Computed values

compound; space group; functional; result
Zr2Ni4GaSb; P-3m1; r2SCAN; "C11 276 GPa; C12 130 GPa; C13 105 GPa; C33 233 GPa; C44 74.7 GPa; C14 -7.6 GPa"
Y2Au4GaAl3; P-4m2; r2SCAN; "ε″ (interband, 0.5 eV) 58; ε″ (interband, 0.75 eV) 32; ε″ (interband, 1 eV) 26; ε″ (interband, 1.25 eV) 22; ε″ (interband, 1.5 eV) 18; ε″ (interband, 2 eV) 12"
Mg6CdZnO8; P4/mmm; r2SCAN; "average Bader volume per Mg atom 4.7 Å3; average Bader volume per Cd atom 12.1 Å3; average Bader volume per Zn atom 8.4 Å3; average Bader volume per O atom 13.9 Å3"
NiV2Se4S2; C2/m; r²SCAN+rVV10; "Ni–S nearest-neighbor distance 2.17 Å; Ni–Se nearest-neighbor distance 2.31 Å; V–S nearest-neighbor distance 2.35 Å; V–Se nearest-neighbor distance 2.50 Å"
NbRhIrPt; Pmmm; r2SCAN; "average Bader volume per Nb atom 11.5 Å3; average Bader volume per Rh atom 14.6 Å3; average Bader volume per Ir atom 16.8 Å3; average Bader volume per Pt atom 16.8 Å3"
K2LaPuS4; P2/m; r²SCAN+rVV10; V/N 27.8 Å^3/atom
K2Mg(SO4)2·6H2O; P21/c; HSE06; "theoretical smallest direct band-gap energy E_g,dir 7.13 eV; theoretical E_g^SOC 7.13 eV"
KNa2Pu2O7; Cmcm; r2SCAN; "theoretical smallest direct band-gap energy E_g,dir 0.61 eV; theoretical E_g^SOC 0.48 eV"
LaRu3B2; P6/mmm; r2SCAN; "La 5d partial density of states at the Fermi level per eV per La atom 0.20; La 4f partial density of states at the Fermi level per eV per La atom 0.091; Ru 4d partial density of states at the Fermi level per eV per Ru atom 0.98; B 2p partial density of states at the Fermi level per eV per B atom 0.16"
Sr2CaSnN; P4/mmm; r²SCAN+rVV10; "Ca–N nearest-neighbor distance 2.40 Å; Sr–N nearest-neighbor distance 2.63 Å; Sr–Sn nearest-neighbor distance 3.56 Å"
AgCuIn10S16; P-4m2; r2SCAN; "modulus of rigidity 25.5 GPa; modulus of elasticity 68.5 GPa; Poisson's ratio σ 0.35; crystallographic density D_x 4.82 g cm⁻³; bulk modulus −V(∂P/∂V) 74.3 GPa; Ranganathan–Ostoja-Starzewski anisotropy index 1.5"
AgSb(PO4)2; P-3; r2SCAN; "effective mass of holes in the a–b plane 4.2 mₑ; hole effective mass along the c axis 6.9 mₑ"